DFT results

PET-MAD-S 1.6 (machine-learned potential) predicts that Al1 As1 Ga1 Sb1 (I2₁2₁2₁) has a shear modulus (Hill average) of 33.84 GPa, a Young's modulus (Hill average) of 85.01 GPa, a highest zone-centre vibration of the computed cell of 351.3 cm⁻¹ and an energy of mixing from GaAlSb2 and GaAlAs2 in the P-4m2 structure of 18.42 meV/atom. PBE+D3(BJ) gives a sheet of Ga2SeS (P-3m1) (1 layer) (remark: doubtful) an ionization energy of 5.92 eV.